Calculated properties

## amorphous HfO2/amorphous InGaZn4O7 heterostructure, O atom (bonded to 1 Zn at 1.96 Å and 2 Hf at 2.05 to 2.24 Å; 0.1 Å into the amorphous InGaZn4O7 from the interface) in a stack
HSE06 ΔSCF results
remark: atoms' shifts narrowly missed their lab check; one small model of the interface
core-level O 1s binding-energy shift (relative to the mean line inside the amorphous InGaZn4O7): -0.75 eV